Calculated properties

At the DFT (r2SCAN) level, the neutral Si vacancy (site 3 of 3) in Pb₃GeSi₃C₅ in P3m1 (36-site supercell, all Δμ = 0 relative to the elemental phases) (remark: doubtful: it includes the strain energy of another functional's geometry) shows a formation energy of 1.09 eV.
At the AM05 level, the neutral B self-interstitial in boron subphosphide (B₆P) in R-3m (28-atom simulation cell, P-rich chemical potentials) (remark: doubtful: it includes the strain energy of another functional's geometry) shows a formation energy of 5.16 eV.
According to DFT (r2SCAN), a neutral Hf vacancy (site 1 of 2) in Hf3ZrN4 in Cm (40-atom cell, from the pure elements) (remark: doubtful: it includes the strain energy of another functional's geometry) has a formation energy of 3.72 eV.
At the PET-OMat-S (machine-learned potential) level, a neutral W antisite on the Ta site in TaWN₂ in Pmm2 (32-site supercell, all Δμ = 0 relative to the elemental phases) shows a formation energy of 2.05 eV.